Simulation summary

formula, system, theory, remark, principal ¹⁹F hyperfine value (smallest in size) [MHz], principal ¹⁹F hyperfine value (middle in size) [MHz], principal ¹⁹F hyperfine value (largest in size) [MHz], core-polarization part of the isotropic ¹⁹F hyperfine coupling [MHz]
α-gallium nitride, "F on the N site paired with Cd on the Ga site, charge 0, spin 1/2, about C1 symmetry, nucleus: F with 2 Ga at 1.96 Å and 1 Cd at 2.36 Å, part of the defect, 2.48 Å from the atom with the most spin", DFT-HSE06, this charge is never the stable one; in a test radical the isotropic part was over 25% off the all-electron value, 1472, 1473, 1735, -23.9